Simulation summary

formula; space group; theory; total magnetic moment per atom [Bohr magnetons per atom]
Ga2SiTe; #33; HSE06; 0.0
Sc6Sb5Te; #123; r2SCAN; 0.0
Y2Ni2Sn; #71; r²SCAN+rVV10; 0.0
BaRh6Si4; #187; r2SCAN; 0.0